DFT results

TiZn<sub>2</sub>Si (C2/m, monoclinic)
functional: HSE12+SOC
DOS near E<sub>F</sub> (about ±0.4 eV): 0.220 states/eV per atom

La<sub>2</sub>Y<sub>2</sub>BiSb (Imma, orthorhombic)
functional: GAM
DOS near E<sub>F</sub> (about ±0.4 eV): 1.579 states/eV per atom
ΔH<sub>mix</sub> relative to LaYBi (P4/nmm) and LaYSb (P4/nmm): 1.517 meV/atom

ordered Fe<sub>2</sub>As<sub>0.5</sub>P<sub>0.5</sub> (Imma, orthorhombic)
functional: optB88-vdW
remark: not the ground state
DOS near E<sub>F</sub> (about ±0.4 eV): 0.948 states/eV per atom
near-E<sub>F</sub> spin polarization: -51.19 %
largest local spin magnetic moment μ<sub>spin</sub>: 2.494 Bohr magnetons

Co<sub>2</sub>PtNiAlSi (I2<sub>1</sub>2<sub>1</sub>2<sub>1</sub>, orthorhombic), -1.5% biaxial strain in the (100) plane, other dimensions held
functional: AM05
DOS near E<sub>F</sub> (about ±0.4 eV): 0.967 states/eV per atom

TiGaN2 (P4/mmm)
functional: TASK
DOS near E<sub>F</sub> (about ±0.4 eV): 0.327 states/eV per atom

Hf<sub>3</sub>MoSe<sub>5</sub>Te<sub>3</sub> (P3m1, trigonal)
functional: DFT-HSE06
DOS near E<sub>F</sub> (about ±0.4 eV): 0.245 states/eV per atom

AgAuCuSbSe4 (I-4)
functional: r2SCAN+D4
DOS near E<sub>F</sub> (about ±0.4 eV): 0.344 states/eV per atom
ΔH<sub>mix</sub> relative to Ag<sub>2</sub>CuSbSe<sub>4</sub> (I-42m) and Au<sub>2</sub>CuSbSe<sub>4</sub> (I-42m): 1.424 meV/atom

Ag<sub>2</sub>Au<sub>2</sub>SnSb (P4mm, tetragonal)
functional: DFT-HSE06
DOS near E<sub>F</sub> (about ±0.4 eV): 0.262 states/eV per atom

tetragonal HfH<sub>2</sub>
functional: DFT-r2SCAN
DOS near E<sub>F</sub> (about ±0.4 eV): 0.179 states/eV per atom
highest Gamma-point phonon wavenumber of the calculated cell: 1418 cm⁻¹

Sr3AlO (Pm-3m)
functional: PBEsol+SOC
DOS near E<sub>F</sub> (about ±0.4 eV): 0.705 states/eV per atom

AuNi<sub>5</sub> (Cmmm, orthorhombic)
functional: DFT-r2SCAN
DOS near E<sub>F</sub> (about ±0.4 eV): 1.111 states/eV per atom
near-E<sub>F</sub> spin polarization: -72.91 %
largest local spin magnetic moment μ<sub>spin</sub>: 0.786 Bohr magnetons

Pd<sub>6</sub>CuAu<sub>2</sub>Zn<sub>3</sub> (Cmmm, orthorhombic), at 5 GPa
functional: DFT-r2SCAN
DOS near E<sub>F</sub> (about ±0.4 eV): 0.250 states/eV per atom

IrCuAl<sub>2</sub> (Cmme, orthorhombic)
functional: DFT-r2SCAN
DOS near E<sub>F</sub> (about ±0.4 eV): 0.081 states/eV per atom

Hg<sub>2</sub>Sn<sub>4</sub>Se<sub>5</sub>Te (P3m1, trigonal)
functional: DFT-HSE06
DOS near E<sub>F</sub> (about ±0.4 eV): 0.212 states/eV per atom

Ti<sub>4</sub>BC<sub>3</sub> (Cm, monoclinic)
functional: BLYP
DOS near E<sub>F</sub> (about ±0.4 eV): 0.368 states/eV per atom

Ti<sub>4</sub>NbVSi<sub>4</sub> (P4/m, tetragonal)
functional: DFT-HSE06
DOS near E<sub>F</sub> (about ±0.4 eV): 0.387 states/eV per atom
G<sub>VRH</sub>: 110.3 GPa
Hill-averaged Young's modulus: 273.0 GPa
highest Gamma-point phonon wavenumber of the calculated cell: 486.6 cm⁻¹
ΔH<sub>mix</sub> relative to Ti<sub>2</sub>NbSi<sub>2</sub> (P4/mbm) and Ti<sub>2</sub>VSi<sub>2</sub> (P4/mbm): 7.871 meV/atom
polycrystalline Poisson's ratio ν (Hill average): 0.238

Hf<sub>2</sub>TiRu<sub>3</sub>Fe<sub>3</sub>Sn<sub>3</sub> (Imm2, orthorhombic), on the lattice of Hf2TiRu3Fe3Ge3
functional: DFT-PBEsol
DOS near E<sub>F</sub> (about ±0.4 eV): 0.275 states/eV per atom

NiAl<sub>5</sub> (I4/mcm, tetragonal)
functional: DFT-PBEsol
DOS near E<sub>F</sub> (about ±0.4 eV): 0.287 states/eV per atom

Sn7Ge3PbSi (P3m1)
functional: vdW-DF3-opt2
DOS near E<sub>F</sub> (about ±0.4 eV): 0.126 states/eV per atom

Sc<sub>3</sub>Hf<sub>2</sub>AlRh<sub>6</sub> (Immm, orthorhombic), -2.4% biaxial strain in the (010) plane
functional: DFT (LDA)
DOS near E<sub>F</sub> (about ±0.4 eV): 0.586 states/eV per atom

La4GePTe2 (P2/m)
functional: DFT-r2SCAN
DOS near E<sub>F</sub> (about ±0.4 eV): 0.327 states/eV per atom

Zr<sub>2</sub>VMo<sub>3</sub>N<sub>6</sub> (P312, trigonal)
functional: r2SCAN+SOC
DOS near E<sub>F</sub> (about ±0.4 eV): 0.350 states/eV per atom

VZr2Se6 (P-31m)
functional: r2SCAN+D3(BJ)
DOS near E<sub>F</sub> (about ±0.4 eV): 0.386 states/eV per atom
near-E<sub>F</sub> spin polarization: 69.72 %
highest Gamma-point phonon wavenumber of the calculated cell: 258.3 cm⁻¹
largest local spin magnetic moment μ<sub>spin</sub>: 1.480 Bohr magnetons

ordered Zr<sub>2</sub>Si<sub>0.5</sub>Ge<sub>0.5</sub> (I422, tetragonal)
functional: optB86b-vdW
DOS near E<sub>F</sub> (about ±0.4 eV): 0.577 states/eV per atom
ΔH<sub>mix</sub> relative to Zr<sub>2</sub>Si (I4/mcm) and Zr<sub>2</sub>Ge (I4/mcm): 2.909 meV/atom

ordered Ta<sub>0.2</sub>Nb<sub>0.8</sub> (P-1, triclinic)
functional: DFT-PBEsol
DOS near E<sub>F</sub> (about ±0.4 eV): 1.392 states/eV per atom
highest Gamma-point phonon wavenumber of the calculated cell: 197.6 cm⁻¹

NbNi2Si3 (Cm)
functional: DFT-r2SCAN
DOS near E<sub>F</sub> (about ±0.4 eV): 0.376 states/eV per atom
highest Gamma-point phonon wavenumber of the calculated cell: 380.5 cm⁻¹

TaTi<sub>3</sub>V<sub>2</sub>Cu<sub>2</sub> (Pmm2, orthorhombic)
functional: BEEF-vdW
DOS near E<sub>F</sub> (about ±0.4 eV): 1.094 states/eV per atom
ΔH<sub>mix</sub> relative to Ti<sub>2</sub>VCu (P42/mmc) and Ta<sub>2</sub>VCu (P42/mmc): -13.44 meV/atom

ordered Mo<sub>0.5</sub>W<sub>0.5</sub>Au<sub>5</sub> (C2/m, monoclinic)
functional: AM05
DOS near E<sub>F</sub> (about ±0.4 eV): 0.807 states/eV per atom
near-E<sub>F</sub> spin polarization: -0.53 %
largest local spin magnetic moment μ<sub>spin</sub>: 1.610 Bohr magnetons

NiPdAu<sub>2</sub>In<sub>8</sub> (I4/mmm, tetragonal), on the lattice of NiPdAu2Sn8
functional: BEEF-vdW
DOS near E<sub>F</sub> (about ±0.4 eV): 0.449 states/eV per atom

Pr2CoCu3B4 (C222)
functional: HSE12s
DOS near E<sub>F</sub> (about ±0.4 eV): 0.377 states/eV per atom
near-E<sub>F</sub> spin polarization: 22.28 %
largest local spin magnetic moment μ<sub>spin</sub>: 1.981 Bohr magnetons

Hf<sub>2</sub>TiPt<sub>9</sub> (P-3m1, trigonal)
functional: DFT-HSE06
DOS near E<sub>F</sub> (about ±0.4 eV): 0.280 states/eV per atom

Zr3NbN4 (Pm-3m)
functional: DFT-HSE06
DOS near E<sub>F</sub> (about ±0.4 eV): 0.367 states/eV per atom
highest Gamma-point phonon wavenumber of the calculated cell: 535.8 cm⁻¹